First-principles data

Crystal; Symmetry; Case; Theory; Remark; Workfunction [eV]
Mn2 S1 Se2; R-3m; 2D form, 2 layers; HSEsol; doubtful: this k-mesh is coarse for a metal; 5.91